Compound	Symmetry	System	Theory	Remark	Result
an extra Cu atom in amorphous Zr2Al2O7	-	charge +1, mean over cells	r2SCAN+rVV10 on r2SCAN geometries	not checked against measurements; a learned potential made the glass	migration barrier over 10 Å from the lowest-energy site 1.51 eV
m-HfO₂	-	sulfur dopant on an oxygen site, charge +1, spin 1/2, on the O site with 3 Hf at a mean 2.08 Å, about C1 symmetry, nucleus: Hf with 6 O at 2.05 to 2.25 Å and 1 S at 2.43 Å, 2.43 Å from the atom with the most spin	r2SCAN on HSE06 geometries	this charge is never the stable one	atomic spin population (Voronoi partitioning) 0.012 electrons
low-density a-InGaZnO₄ model with ρ = 5.53 g·cm⁻³	-	O atom (bonded to 1 In, 1 Ga and 2 Zn; 3.79 Å from the defect) at an O vacancy (charge +2; the missing O was bonded to 1 Ga and 2 Zn; nearest metals Zn at 2.3 Å, Ga at 2.3 Å, Ga at 3.0 Å, Zn at 3.2 Å and Ga at 3.8 Å)	r²SCAN	such values missed their lab check; a learned potential made the glass; includes a lasting rearrangement of the glass	oxygen-17 quadrupolar coupling C_Q 2.22 MHz; electric-field-gradient (EFG) asymmetry η 0.50
gaseous SnH2(iPr)	-	name: dihydrido(isopropyl)tin	ωB97M-V//ωB97X-D3(BJ)	-	contribution of tin 5p atomic orbitals to the molecular orbital holding the excess electron in the relaxed anion 62 %; contribution of tin 5s atomic orbitals to the molecular orbital holding the excess electron in the relaxed anion 19 %; contribution of hydrogen 1s atomic orbitals to the molecular orbital holding the excess electron in the relaxed anion 9 %; contribution of carbon 2p atomic orbitals to the molecular orbital holding the excess electron in the relaxed anion 9 %; r_rms (added-electron orbital, anion at its optimized geometry) 2.0 Å
θ-Al₂O₃	C2/m	Hᵢ diffusion, path: the lowest for long-range travel along one line, charge -1	r²SCAN	not checked against measurements	migration barrier Em 1.33 eV; ΔVm (> 0 if the migration barrier rises under compression) 0.6 Å³; strain derivative of the migration barrier for biaxial strain in the (001) plane (tensile positive) -26 meV/%; change in migration barrier per unit tensile strain, uniaxial stress along [100] 99 meV/%
β-Si3N4	P63/m	Zr on Si's site, charge 0, atom: N with 2 Si at 1.68 to 1.69 Å and 1 Zr at 2.00 Å, 2.0 Å from the defect	r2SCAN ΔSCF	such values missed their lab check	N 1s binding energy shift with respect to the corresponding site in the pristine bulk -0.83 eV; N 1s core-level binding energy shift relative to the average over N sites in the perfect crystal -1.13 eV; initial-state contribution to the N 1s core-level shift relative to the same site in the perfect crystal -0.60 eV; screening contribution to the N 1s binding-energy shift with respect to the corresponding site in the pristine crystal -0.23 eV
Q³ α-cristobalite SiO₂(101) surface (4.9 SiOH nm⁻²)	-	band of the symmetric C-H stretch of CH2 bonded to two C (mixed with the symmetric C-H stretch of CH3 bonded to C; one mode per cell) at the reacting site after the step O-H* + Si(nPr)Cl3 → O-Si(nPr)Cl2* + HCl, 1.6 nm² cell	rev-vdW-DF2	such values missed their lab check in r2SCAN+rVV10; the product may have lower forms	harmonic vibrational frequency 2942 cm-1
Si in place of one Ti atom 1.1 Å below the Si/Ti-terminated Ti5Si3(0001) surface	-	-	rev-vdW-DF2	-	height h of Si above the top atoms of the bare surface -0.95 Å; Si displacement from the ideal lattice site 0.18 Å; d(Si–nearest Si) 2.48 Å; distance from the silicon atom to its nearest titanium neighbor 2.77 Å; Bader charge on Si -0.21 e; Δr_max (host atoms) 0.13 Å